Calculated properties

With r²SCAN+rVV10 with PBEsol's Born charges and ε∞, we obtain for a TiO2/ZrO2 superlattice (rutile phase, (001) stacking) (1 and 3 cation planes in turn, stress-free, space group Cmmm, the ideal rutile cell's axes a ≤ b, single domain at 0 K and fixed strain) (remark: this method missed its lab check; undoped rutile TiO2 comes out much too soft) a mean static dielectric constant ε0 of 67.0, a static k value (out of plane) of 78.6, an a-axis static dielectric constant of 61.2, a static εr along b of 61.2 and a static dielectric constant along c of 78.6.
Calculations on gaseous NiClBr (name: bromochloronickel) with ωB97X-D3(BJ) yield a zero-point vibrational energy of 0.056 eV.
With HSE06 ΔSCF on r²SCAN+rVV10 geometries, we obtain for a surface Si atom (bonded to 3 Si, and to B of the adsorbate; level with the adsorbate-free surface's top heavy atom) beside the adsorbed product of the step Si-H* + B2H6 → Si-B2H5* + H2 on Si(100)-(2×1) with the dangling bond of every dimer atom saturated by one H (adsorbed at a surface density of 0.85 × 10¹⁴ per cm²) (remark: its lab check passed, but had no case like this; the product may have lower forms) a Si 2p3/2 BE (vs. E_vac of the adsorbate-free surface, one-point calibration to experiment) of 103.95 eV and a Si 2p3/2 binding energy shift relative to the substrate peak of 0.03 eV.
With ωB97M-V//ωB97X-D3(BJ), we obtain for gaseous SiFBrI (name: bromofluoroiodosilyl radical) a Si 3p character of the orbital vacated on vertical ionization of 29 %, a Si 3s character of the orbital vacated on vertical ionization of 24 %, an I 5p character of the orbital vacated on vertical ionization of 22 %, a Br 4p character of the orbital vacated on vertical ionization of 15 %, a F 2p character of the orbital vacated on vertical ionization of 5 % and a vacated-MO fraction outside the free atoms' occupied AO shells (vertical ionization) of 5 %.
With ωB97M-V//ωB97X-D3(BJ), we obtain for the gas-phase reaction GeH2(CF3)⁻ → GeH(CF3)⁻ + H (remark: not checked against measurements) a dissociation energy (T = 0 K) of 3.02 eV.
With r²SCAN+rVV10, we obtain for Bi adatom on freestanding 1T-PtSe2 (monolayer) with an isolated Pt vacancy (remark: not checked against measurements) a crossing barrier from the upper face to the lower face, with the landed adatom as initial state of 1.43 eV and a bottom-to-top penetration barrier (Eb) from the as-landed adsorbed state of 3.04 eV.
Calculations on the reaction O-[C4H12NSi]* + Ta(NMe2)5 → O-Ta(NMe2)4* + [C4H12NSi]NMe2 (Ta(NMe2)5 = pentakis(dimethylamido)tantalum) at a full inhibitor layer of bis(dimethylamino)dimethylsilane (bound by SiMe2(NMe2)2 + H* → SiC4H12N* + C2H7N; 0.7 per nm²) on methylated amorphous SiO2 (a model of SiOCH), with 2.8 Si-CH3 and 1.4 OH per nm² (1.45 nm² cell) with ωB97M-V//r²SCAN+rVV10 (remark: not checked against measurements; one patch of a glass that a learned potential made; the slab may have a lower form) yield a reaction energy from the separated reactants to the adsorbed products of -0.69 eV and a ΔE_rxn (separated reactants → separated products) of -0.39 eV.
With scalar-relativistic r²SCAN, we obtain for a free pair of neutral strontium and thallium atoms (interaction energy as a fraction of the bare internuclear repulsion, lowest state identified) (remark: not checked against measurements; lacks spin-orbit coupling, which matters here) an interatomic screening function at 3 Å separation of -3.46e-05.
Calculations on the reactant complex (RC) of the protolysis HfCl4(g) + HCOOH(g) → Hf(HCOO)Cl3(g) + HCl(g) (multiplicity: singlet) with r²SCAN-D4//ωB97X-D3(BJ) (remark: not checked against measurements) yield an enthalpy at 298 K with respect to the infinitely separated reactants of -76.8 kJ mol⁻¹.
With r2SCAN, we obtain for an In atom (with a share of the trapped electrons; neighbours O at 2.15, 2.15, 2.22 and 2.28 Å; nearest metal Ga at 2.67 Å; 2.69 Å from the defect) at interstitial H (charge -1; as a hydroxyl; nearest metals Ga at 2.4 Å, In at 2.4 Å, In at 2.7 Å, Ga at 2.9 Å and In at 2.9 Å) in amorphous In-Ga-Zn oxide (In:Ga:Zn = 5:1:3) (remark: such values missed their lab check, which had only other elements; a learned potential made the glass; the structure isn't a minimum in HSE06; metals trap two of the electrons, and in HSE06 such forms are almost never as stable as charge +1; includes a lasting rearrangement of the glass) a QCC C_Q for In-115 of -292 MHz and an asymmetry parameter of the nuclear quadrupole interaction of 0.58.
Calculations on the reaction CHO2* + H2 → HCOOH + H* at a full inhibitor layer of HCOOH (bound by HCOOH → CHO2* + ½ H2; 7.6 per nm²) on bare Ru(0001) slab (at a gas pressure of 10 Pa, in a 1.57 nm² simulation cell) with transition-state theory on r²SCAN+rVV10 (remark: this method missed its lab check on layers' densities and losses) yield a log10[k_des(product) (s⁻¹)] at 250 °C of 12.9 and a lg of the reactive collision probability at the surface at 250 °C of -8.5.
With r2SCAN, we obtain for the polar o-phase of ZrO2 (Pca2₁) ((011)-oriented film, ε = -1% (biaxial), monodomain, x1 along the long cell axis, x3 along P referenced to fluorite) (remark: not checked against measurements) a piezoelectric charge constant d33,f of a clamped film, perpendicular to the film plane of -1.41 pm/V.
With r2SCAN, we obtain for an O atom (bonded to 3 Ga; 3.15 Å from the defect) at an O vacancy (charge +2; the missing O was bonded to 3 Ga; nearest metals Ga at 2.4 Å, Ga at 2.5 Å, Ga at 2.6 Å, Ga at 3.5 Å and Ga at 3.5 Å) in a-Ga2O3 (remark: not checked against measurements; a learned potential made the glass; includes a lasting rearrangement of the glass; without the cell's charged background, about 0.2 eV higher per unit of positive charge; with the core hole its sign may differ) an initial-state chemical shift of the O 1s binding energy from its mean in the defect-free film of 0.26 eV and an initial-state contribution to the O 1s binding energy shift, referenced to the same atom with no defect present of -0.25 eV.
Calculations on the self-trapped-hole peroxide state (q = +2) in a-In-Ga-Zn-O with In:Ga:Zn = 2:1:2 (on atoms within a few Å of an O site at the top of the valence band, originally bonded to Zn at 1.97 Å, Zn at 2.01 Å, In at 2.12 Å, In at 2.15 Å, Fermi level at the conduction band minimum, against the perfect film) with DD-PBE0 (remark: a learned potential made the glass; not checked against measurements, and a related check on crystals missed; one site in one model) yield a defect formation energy, q = +2 of 4.37 eV.
With ωB97M-V//PBE0-D3(BJ), we obtain for the gas-phase reaction Ga(iPr)3 + H2O → Ga(iPr)2(OH) + C3H8 (remark: not checked against measurements) a heat of reaction at 298 K (ΔH, negative if exothermic) of -94.6 kJ mol⁻¹, a ΔG (298 K, 1 bar) of -102 kJ mol⁻¹, a ΔG (500 K, 1 bar) of -109 kJ mol⁻¹ and a ΔG (700 K, 1 bar) of -115 kJ mol⁻¹.
With RPBE on rescaled rev-vdW-DF2 geometries, we obtain for P replacing one Si atom at a depth of 3.5 Å in Ni-terminated δ-Ni2Si(100) (shortest axis b, longest axis c) (remark: the same calculation in rev-vdW-DF2 missed its lab check on pure metals; the clean slab may be magnetic) a substitution energy E_sub with PH3 gas minus 3/2 H2 as the P reservoir and solid Si as the Si reservoir of 0.46 eV.
Calculations on the gas-phase reaction Ti(N(CH3)2)3Cp → Ti(CH3NCH2)(N(CH3)2)Cp + HN(CH3)2 with transition-state theory on PBE0-D3(BJ) with Lindemann falloff (remark: the same calculation in ωB97M-V missed its lab check on main-group rates; the saddle lies below the separated products) yield a log10 k (s⁻¹) at 300 °C in 100 Pa N2 of 2.1.
Calculations on Sb on Ge's site in alpha-GeSe (Pnma) with HSE06 (remark: this method missed its lab check) yield a (+/-) level relative to the valence band maximum of 1.10 eV and a (+/-) level's depth below the conduction band minimum of 0.27 eV.
Calculations on polar orthorhombic (Pca21) HfO2 with Ce on 6.25% of the cation sites, with the dopants filling adjacent cation planes in turn, normal to the polar phase's b axis (stress-free, Hf30Ce2O64 cell, uniform polarization reversal through the tetragonal structure) with r²SCAN+rVV10 (remark: not checked against measurements) yield a ferroelectric switching energy barrier of 74.4 meV per formula unit, a total energy change on polarization reversal with the dopant configuration frozen of -0.1 meV per formula unit and a Ps along c (ΔP/2) of 52.0 μC cm⁻².
Calculations on CH3CH(CH3)OH* → CH3CH(CH3)O* + H* on Cu(111) with r²SCAN+rVV10//rev-vdW-DF2 (remark: not checked against measurements) yield a reaction energy for separately adsorbed reactants and products of -0.41 eV.
Calculations on C on the N site in sinoite (Si2N2O) (net charge +1 e) with r2SCAN (remark: such values missed their lab check; the frozen core may make Si's shifts 10 to 20% too large) yield an initial-state EB(defective) − EB(pristine) for Si 2p, averaged over 3 atoms 1.8 Å from the defect center of 0.55 eV, an initial-state Si 2p core-level binding-energy shift relative to the perfect crystal (single atom 3.2 Å from the defect center, lower value of the 2 inequivalent sites at that distance) of 0.63 eV, a Si 2p BE shift vs. defect-free bulk in the initial-state approximation (single atom 3.2 Å from the defect centre, higher-valued of 2 environments at this distance) of 0.71 eV and a ΔEB(Si 2p) w.r.t. perfect bulk (initial-state approx., 1 atom, 3.5 Å from defect center) of 0.70 eV.
With scalar-relativistic r²SCAN, we obtain for an isolated pair of neutral Ne and Al atoms (lowest electronic state found, positive if the Al end is positive) a dipole at 2.6 Å internuclear separation of -0.61 D, a dipole at 2.8 Å internuclear separation of -0.39 D and a dipole at 3 Å internuclear separation of -0.25 D.
Calculations on gaseous Cu(N2) (name: (dinitrogen)copper) with ωB97M-V//ωB97X-D3(BJ) yield a Cu 4s character of the orbital vacated on vertical ionization of 92 %, a vacated-MO fraction outside the free atoms' occupied AO shells (vertical ionization) of 7 % and a r.m.s. radius of the orbital that loses an electron on vertical ionisation of 1.7 Å.
With harmonic transition-state theory on RPBE//rev-vdW-DF2, we obtain for the reaction Mo(CH2CHCHCH2)2* + O* → Mo(CH2CHCHCH2)* + CH2CHCH(CH2)O* on the Mo(110) surface (remark: a lower path, on which other bonds change too, may exist; the barrier may be too low, as DFT didn't follow the whole path; the barrier may be far too high, as the path may not begin at the reactant's lowest pose) a log10 of the forward reaction rate per site in s⁻¹ at unit coverages and 200 °C of -15.6, a log10 of the forward reaction rate per site in s⁻¹ at unit coverages and 300 °C of -10.5, a log10 of the forward reaction rate per site in s⁻¹ at unit coverages and 400 °C of -6.9 and a log10 kb (s⁻¹ per site, unit coverages) at 300 °C of 6.0.